Crystal & Symmetry & System & Functional & Result & experiment \\
\hline
NiCu3 intermetallic & #166 & - & PBEsol+DMFT at 600 K with a fixed double counting, paramagnetic & DMFT spectral gap in the paramagnetic state 0.0 eV; ratio of the DMFT effective mass to the band mass 1.67; Sommerfeld coefficient γ per formula unit from DMFT 10.2 mJ/(mol K²); largest single-axis instantaneous local moment from dynamical mean-field theory 1.02 Bohr magnetons; maximum single-axis long-lived local moment of the paramagnetic phase from DMFT 0.25 Bohr magnetons & Cu0.75Ni0.25 (alloy, Fm-3m): band gap = 0 eV (metallic, no gap) \\
sodium titanium selenide (Na2Ti5Se8) & #8 & double counting: fixed, bands: r2scan, kelvin: 600 & r²SCAN+DMFT at 600 K with a fixed double counting, paramagnetic & DMFT spectral gap in the paramagnetic state 0.0 eV; maximum single-axis long-lived local moment of the paramagnetic phase from DMFT 1.39 Bohr magnetons; largest single-axis instantaneous local moment from dynamical mean-field theory 1.86 Bohr magnetons & - \\